First-principles data

| compound | space group | system | method | unit-cell parameter a [Å] | length of lattice vector c [Å] | density [g cm⁻³] | average nearest-neighbour interatomic distance [Å] | shortest N–neighbor distance in the first coordination shell [Å] | d_max from N to its first coordination shell [Å] |
|---|---|---|---|---|---|---|---|---|---|
| ordered In0.5Ga0.5N | R3m, no. 160 | +1% uniaxial strain along [0001] | PBEsol | 3.339 | 16.69 | 6.571 | 1.997 | 1.930 | 2.173 |